{"formula": "NbCoB2", "sg": "Pnma, orthorhombic", "case": "zinc substitutional on cobalt, substituted fraction x = 1/8", "xc": "r2SCAN+rVV10", "substitution energy [eV]": 1.3}
{"formula": "Nb4AsP3", "sg": "Pmm2, orthorhombic", "case": "molybdenum substitutional on niobium (site 1 of 6), substituted fraction x = 1/16", "xc": "SevenNet-l3i5 (machine-learned potential)", "substitution energy [eV]": 0.4}
{"formula": "Zr3Ti2N5", "sg": "C2/m, monoclinic", "case": "tungsten substitutional on zirconium (site 1 of 2), substituted fraction x = 1/15", "xc": "optPBE-vdW", "remark": "doubtful: it includes the strain energy of another functional's geometry", "substitution energy [eV]": 3.6}
{"formula": "ZrWCoSi2", "sg": "I-4m2, tetragonal", "case": "molybdenum substitutional on tungsten, substituted fraction x = 1/5", "xc": "rev-vdW-DF2", "remark": "doubtful: it includes the strain energy of another functional's geometry", "substitution energy [eV]": -0.4}